Computed values

r2SCAN gives beta-ThSi2 a shortest Si–Si bond length of 2.37 Å and a Th–Si nearest-neighbor distance of 3.16 Å.

r2SCAN+U gives VTaMg2O6 [P21/m, monoclinic] a hole effective mass m_h* at 3° from [001] of 6.4 m_e, a m* of holes at 3° from the normal to (100) of 9.7 m_e and a hole effective mass along the b axis of 22 m_e.

r2SCAN gives AlPtTb [Pnma, orthorhombic] a ΔH_f of -1.25 eV per atom.

r2SCAN predicts that PX-phase TiPbO3 has a modulus of elasticity in shear of 42.0 GPa, a tensile modulus of 104 GPa, a ν of 0.24, a D_calc of 6.84 g/cm^3, a modulus of hydrostatic compression of 60.6 GPa and a universal anisotropy index (5G_V/G_R + K_V/K_R − 6) of 0.62. Measurements on TiPbO3 (P4mm) find a Young's modulus of 81 GPa (298 K) and a bulk modulus of 81.56 GPa. Measurements on TiPbO3 (perovskite, P4mm) find a Poisson's ratio of 0.2 (ceramic, approximate). Measurements on TiPbO3 (tetragonal perovskite, P4mm) find a density of 7.97 g/cm³.

r2SCAN+rVV10 shifted to the HSE06 gap gives PaYSe4 [C2/m, monoclinic] a RI at 589 nm (almost normal to the bc plane) of 2.53, a refractive index for 589 nm light polarised parallel to the b-axis of 3.01 and a principal index of refraction at λ = 589 nm with vibration direction 6° from c of 3.05.

r2SCAN shifted to the HSE06 gap gives CrBaO4 [Cmcm, orthorhombic] a direct absorption onset at α = 1 μm⁻¹ of 4.17 eV, a calculated onset energy in excess of the band gap E_g of 0.10 eV, a direct absorption onset at α = 10 μm⁻¹ of 4.45 eV, a direct optical absorption coefficient α at λ = 589 nm of 0.00 per μm and an ideal solar cell efficiency for a 0.5 μm thick absorber with direct absorption only of 0.0 %.

r2SCAN gives PtPd5Fe4 [P4/mmm, tetragonal] a DOS at the Fermi level (SOC included) of 0.70 per eV per atom.

r2SCAN gives Al4MgS7 [Pmn21, orthorhombic] an electron mass parallel to the a-axis of 0.29 m_e, an electron effective mass along b of 0.47 m_e and an effective electron mass in the c direction of 0.53 m_e.

r2SCAN predicts that Au6RhMg5 [Immm, orthorhombic] has an electric field gradient V_zz at Rh of -1.26 ×10²¹ V/m² and a quadrupole asymmetry parameter for rhodium of 0.66.

r2SCAN+rVV10 gives C30H35N3O4 [P1, triclinic] an effective electron mass at 7° to the a direction of 4.2 m_e, an effective mass of electrons (9° from the normal to the a–c plane) of 7.8 m_e and an effective electron mass at 6° to the c direction of 26 m_e.

r2SCAN predicts that Ba8Ga10O5(BO3)12 [P-1] has a B–O nearest-neighbor distance of 1.34 Å, a Ga–O nearest-neighbor distance of 1.80 Å and a Ba–O nearest-neighbor distance of 2.68 Å.

r2SCAN gives IrNiYGe2 [P4/nmm, tetragonal] a DOS at the Fermi level (SOC included) of 0.34 per eV per atom.